crystal	case	theory	⟨Ta–N⟩ [Å]	intermolecular d_min(C···H) [Å]	smallest intermolecular H–H separation [Å]	smallest intermolecular C–C separation [Å]	intermolecular d_min(Ta···C) [Å]
solid Ta(C5H15N2Si)(NtBu)(NMe2)2 (C5H15N2Si has SMILES CN(C)[N-][Si](C)(C)C)	molecular crystal, space group P21/c, 8 formula units per primitive cell	rev-vdW-DF2	2.051	2.67	2.17	3.49	4.24